Computed values

Within PBEsol, the Ni impurity in the bcc-Mo Σ3(110) twist GB (one segregated atom for every 0.84 nm² of boundary) (remark: the same calculation in r2SCAN missed its lab check) is found to have a segregation energy at the most stable site, relative to a substitutional site in bulk Mo (negative = favorable segregation) of -0.38 eV.

Zr impurity at the coincidence interface of (110)-oriented Mo and (0001)-oriented Ru (solute on the most compressed Mo position, 1 solute per 1.05 nm² of interface area, 15:16 surface unit-cell matching, 24.7° relative rotation, Ru strains 3% and 0.9%) was studied in r²SCAN (remark: not checked against measurements; an idealized interface, with no sites tried inside the Ru), where its segregation energy relative to a substitutional site in bulk Mo (negative = favorable segregation) equals -0.14 eV.

palladium segregated at the Mo(110)∥TiN(001) coincidence interface (substituting at the Mo site of greatest compression, areal density one solute per 0.84 nm², 12:10 cell matching, rotation angle 26.2°, TiN in-plane strains of -1.9% and -4.1%) was studied in r²SCAN (remark: not checked against measurements; an idealized interface, with no sites tried inside the TiN), where its segregation energy relative to a substitutional site in bulk Mo (negative = favorable segregation) equals -0.46 eV.